First-principles data

formula; symmetry; system; method; remark; result
As vacancy near the pseudomorphic In0.5Al0.5As/In0.5Ga0.5As(001) interface; -; 0.7 Å into the In0.5Ga0.5As from interface 1, at a site bonded to 1 Al + 1 Ga + 2 In; HSE; "one site in one model; one charge is only metastable; this method missed its lab check"; "Fermi level position above the In0.5Al0.5As VBM where the stable charge state changes between +1 and -1 0.96 eV; (+1/-1) charge transition level below the CBM of In0.5Al0.5As 0.37 eV; Fermi level position above the In0.5Ga0.5As VBM where the stable charge state changes between 0 and -1 0.71 eV; (0/-1) charge transition level below the CBM of In0.5Ga0.5As -0.19 eV; Fermi level position above the In0.5Al0.5As VBM where the stable charge state changes between 0 and -1 0.93 eV; (0/-1) charge transition level below the CBM of In0.5Al0.5As 0.41 eV"
ZrO2 (Pca2₁) doped with Ce at 12.5% of the cation sublattice; -; (001)-oriented film at +2% epitaxial strain, biaxial, one Zr28Ce4O64 special quasirandom structure, uniform switching in which polar layers become spacers and vice versa; LDA; "the same calculation in r2SCAN+rVV10 missed its lab check; real films switch at far lower fields"; "homogeneous-switching coercive field from the path's steepest slope, forward 19.1 MV/cm; backward intrinsic coercive field (maximum-slope estimate from the switching path) 19.0 MV/cm"
α-quartz SiO2; P3221; As on Si's site next to C on O's site, net spin 0 μB at charge +1 and 1 μB at charge 0; r²SCAN; "it has rearranged away from the named sites; the same atoms are lower as another defect; such values missed their lab check"; "relaxation energy in charge state +1, from the equilibrium geometry of charge state 0 1.31 eV; electron–phonon coupling strength (Huang–Rhys factor) in charge state +1, from the geometry of charge state 0 30; ħω_eff, charge state q = +1, along the +1/0 configuration coordinate 35 meV; relaxation energy in charge state 0, from the equilibrium geometry of charge state +1 1.40 eV; electron–phonon coupling strength (Huang–Rhys factor) in charge state 0, from the geometry of charge state +1 30; ħω_eff, charge state q = 0, along the +1/0 configuration coordinate 39 meV"
hexagonal La2O3; -; substitutional Ge impurity at the La site (GeLa), spin magnetic moments of 0 and 1 μB in charge states +1 and 0, respectively; HSE; "one charge is never the lowest (negative U); the host also self-traps holes; such energies were too low in their lab check"; vertical optical emission energy, defect to valence band, charge 0 before capture 2.02 eV
Ga-Zn-O in the amorphous phase (Ga:Zn at. ratio 1:5); -; "Zn atom (bonded to 4 O; 2.58 Å from the defect) at interstitial H (charge +1; as a hydroxyl; nearest metals Zn at 2.4 Å, Zn at 2.5 Å, Zn at 2.6 Å, Zn at 2.6 Å and Ga at 2.8 Å)"; r²SCAN; "such values missed their lab check; a learned potential made the glass"; "⁶⁷Zn NMR quadrupolar coupling parameter C_Q -17.1 MHz; quadrupole asymmetry parameter η 0.84"
SiCl2OCH3 adsorbed on Si-terminated ZrSi2(021) (axes c < a < b); -; -; rev-vdW-DF2; -; "q_Bader(ads) -0.51 e; ΔΦ (after minus before adsorption) at one adsorbate per 0.92 nm² -0.38 eV; ω_max of the adsorbate (harmonic) 3034 cm^-1"
atomic H adsorbed on Al-terminated Al3Ti(110) precovered with 17.9 Ti per nm²; -; 1.4 nm² cell; optB88-vdW//rev-vdW-DF2; "the same calculation in rev-vdW-DF2 missed its lab check on clean surfaces; the surface itself rearranges; the program warned about an electronic state"; "formation energy relative to H2(g) -1.22 eV; adsorption energy difference from the bare surface (positive if weaker) -1.08 eV"
bare GaN (10-10) substrate; -; O atom (bonded to O, and to N of the surface) of intact adsorbed O3, adsorbed at an areal density of 1.01/nm²; r²SCAN on r²SCAN+rVV10 geometries; "at best metastable, as a reacted form is lower; less sure, as electrons probably drifted into a level that the hole pulls down"; "Q_Bader of O (final state, incl. core-hole charge) -0.17 e; extra electrons in the adsorbate's Bader volumes with the core hole relative to the ground state (overestimate of charge transfer) 0.54"
amorphous organosilicate dielectric (SiCOH) averaging 0.33 methyl groups per silicon atom (simulated as Si30C10O55H30); -; reaction Si-O + H2S → Si-SH + H-O of one molecule with one Si-O bond, transition state for attack on a representative 1.62 Å Si–O bond, attacked Si coordinated by 4 O, leaving O by 2 Si at 136° to that bond; r²SCAN+rVV10; "the glass is a bond-switching model; the highest of 2 saddles"; "Si···O separation of the attacked centre and the leaving atom 2.25 Å; Si–S_mol distance at the attacked Si 2.22 Å; distance between the S of the molecule and the transferred H 2.06 Å; distance of the transferred hydrogen atom from the leaving oxygen atom 0.99 Å"
hydrogen interstitial defect in a-In-Si-O, In/Si = 14/1; -; -; r²SCAN + transition-state theory; "a learned potential made the glass; the activation energy is too high, to judge by measurements on In-Ga-Zn oxides"; standard deviation over samples of the activation energy of the defect's diffusivity at charge +1, 100 to 400 °C 0.15 eV
bare Cu(111); -; "surface Cu atom (bonded to 9 Cu, and to C and Co of the adsorbate; 0.1 Å above the adsorbate-free surface's top heavy atom) beside the adsorbed product of the step CoCp(CO)2 → Co(C5H5)(CO)* + CO*, coverage 1.14 per nm²"; r²SCAN on r²SCAN+rVV10 geometries; "not fully relaxed in its magnetic state; the product may have lower forms"; "initial-state Bader charge of Cu (no core hole) 0.06 e; Q_Bader of Cu (final state, incl. core-hole charge) 0.56 e"
amorphous In2O3; -; "O atom (bonded to 4 In; 3.59 Å from the defect) at an O vacancy holding two H (charge +2; as one H on metal and a hydroxyl; the missing O was bonded to 4 In; nearest metals In at 2.0 Å, In at 2.3 Å, In at 2.4 Å, In at 2.9 Å and In at 4.0 Å)"; r²SCAN; "not checked against measurements; a learned potential made the glass; without the cell's charged background, about 0.2 eV higher per unit of positive charge; with the core hole its sign may differ"; "initial-state O 1s binding energy relative to the average for oxygen in the defect-free film 0.68 eV; O 1s binding energy shift in the initial-state approximation, relative to the same atom without the defect 0.18 eV"
NiSi2; Fm-3m; C1 (fluorite) structure, fully relaxed tensile deformation in the [111] direction; r²SCAN; -; "ε_trans along [1-10] at ε_axial = +15% -3.5 %; ε_trans along [1-10] at ε_axial = +17.5% -4.0 %; ε_trans along [1-10] at ε_axial = +20% -4.4 %; ε_trans along [1-10] at ε_axial = +22.5% -4.9 %; ε_trans along [1-10] at ε_axial = +25% -5.3 %"
near-interface Ga dangling bond (N3 backbonds) + OH, SiO2 on polar Al0.25Ga0.75N; -; in Al0.25Ga0.75N, 0.6 Å from the metal-polar Al0.25Ga0.75N(0001)/SiO2 interface (no. 1); HISS; "one site in one model; the site was built around H, so may be tight; a lower structure may be missing; not checked against measurements"; Eb (positive if bound) relative to an isolated OH radical at fixed charge +1 1.21 eV
amorphous Si40O70 (SiOₓ, x = 1.75); -; one N2 molecule, energetically preferred site in one glass model, centered 3.23 Å from the nearest atom of the unperturbed network, closest approach N–O at 3.11 Å, guest at rest; r²SCAN+rVV10; the glass is a bond-switching model; "highest harmonic frequency of the guest (host atoms fixed) 2490 cm^-1; guest harm. vib. freq. (2nd highest, glass fixed) 130 cm^-1; 3rd highest harmonic frequency of the guest (host atoms fixed) 90 cm^-1; 4th highest harmonic frequency of the guest (host atoms fixed) 80 cm^-1; 5th highest harmonic frequency of the guest (host atoms fixed) 60 cm^-1; 6th highest harmonic frequency of the guest (host atoms fixed) 40 cm^-1"
amorphous InGaZnO_x (In/Ga/Zn molar ratio 2/3/1); -; "Ga atom (bonded to 4 O; 3.41 Å from the defect) at interstitial H (charge -1; as H on metal; nearest metals In at 1.9 Å, In at 1.9 Å, In at 2.8 Å, Ga at 3.0 Å and Ga at 3.1 Å)"; HSE06 on r²SCAN geometries; "such values missed their lab check; a learned potential made the glass; usually not the lowest form at this charge; includes a lasting rearrangement of the glass"; C_Q(⁷¹Ga) -19.0 MHz